At the r2SCAN+rVV10 with HSE06 band edges level, Ti (0001) [P6$_3$/mmc] deposited on CaF$_2$ (111) [Fm$\bar{3}$m] (remark: this method failed a lab check: a barrier's change between two metals on one substrate) shows an n-type SBH of 2.14 eV and a p-type SBH of 7.36 eV.